Simulation summary

CsRbGa2O(BO3)2 in C2221 by r²SCAN -> bulk modulus B0 31 GPa
KTiON in Pbca, neutral Ti vacancy, Ti-rich by r²SCAN -> formation enthalpy 7.80 eV
Mg3WN4 in Pmn21 by r²SCAN+rVV10 -> magnetic moment 0.00 μB per atom
KAl2PSe2 in P-4m2, As on Se's site by r²SCAN, against HSE06's band edges -> position of the defect's donor level below E_CBM 1.84 eV, acceptor charge transition level referenced to the VBM 1.63 eV, depth of the defect's deepest level from the nearer band edge 0.93 eV